With r2SCAN+rVV10, we obtain for MnSbSe4 (C2/m, no. 12) a states at the Fermi level per eV per atom of its element (Mn 3d) of 0.31, a states at the Fermi level per eV per atom of its element (Sb 5s) of 0.20, a states at the Fermi level per eV per atom of its element (Sb 5p) of 0.044 and a states at the Fermi level per eV per atom of its element (Se 4p) of 0.24.
With r²SCAN, we obtain for AlZrSc14 (Amm2, no. 38) an electrons per atom (filled shells, Sc 3d) of 1.9, a band centre from the Fermi level (filled shells, Sc 3d) of -0.85 eV, an electrons per atom (filled shells, Zr 4d) of 3.2, a band centre from the Fermi level (filled shells, Zr 4d) of -0.95 eV, an electrons per atom (filled shells, Al 3p) of 2.8 and a band centre from the Fermi level (filled shells, Al 3p) of -1.86 eV.
Calculations on Na6OsO6 (R-3) with r²SCAN yield a bulk over shear modulus of 1.40, a longitudinal sound speed of 4.77 km/s, a transverse sound speed of 2.88 km/s, a mean sound speed of 3.19 km/s, a Debye temperature of 407 K and a minimum lattice thermal conductivity of 1.1 W/(m K).
Calculations on PtV2 (Fmmm, no. 69) with r²SCAN yield a sizes of spin moments (with spin-orbit coupling, V) of 0.63 μB.